PbHfV₂O₈ (P1̄, no. 2) was studied in r2SCAN+U, where its bulk elastic modulus equals 111 GPa. Within Boltzmann equation in the hybrid HSE06, with Cr's mass set to 27, MnCr₂O₄ (Fd3̄m, no. 227) (temperature: 300, grain: 20, mass of: Cr, mass: 27.0) is found to have a mean frequency-normalised phonon broadening at room temperature from HSE06 Boltzmann transport with one element's atomic mass artificially changed of 0.56 %, an off-diagonal share of the phonon thermal conductivity at room temperature in an HSE06 BTE calculation with the mass of one atomic species changed of 2.42 %, a proportion of heat-carrying phonon scattering due to 4-phonon interactions at room temperature (Peierls-Boltzmann equation, HSE06 hybrid functional, one element assigned a different mass) of 3.3 % and a phonon mean free path at 50% cumulative lattice thermal conductivity at room temperature (BTE, HSE06, one element's mass changed) of 120.3 nm. Within DFT (r2SCAN), MgAl₂Ta₂O₉ (1 1 1̄) (Cc, no. 9) is found to have a γ_surf of 1.5 J m⁻². Within hybrid DFT (HSE06), SnGeSi₄ (P2/m, no. 10) is found to have a calculated E_g of 0.6 eV. Y₁₅Bi₄Mg₅AsSe₁₅ (Pmm2, no. 25) was studied in r2SCAN+rVV10, where its ρ_calc equals 5.97 g cm⁻³, its signed distance to the hull of all other phases (positive above) equals 87 meV/atom, its atomization energy per atom equals 4.85 eV/atom and its N(E_F) equals 0.29 per eV per atom. CaGaO(BO₃) (Ccc2, no. 37) was studied in DFT (r2SCAN), where its static relative permittivity equals 7. Within DFT (r2SCAN), Ba₄CaSnNb₂O₁₂ (R3̄m, no. 166) is found to have a formation enthalpy of -3.1 eV/atom. Within r2SCAN+U, MgWOF5 (P4) (remark: the magnetic order is undecided) is found to have a magnetization M of 0.1 μB/atom.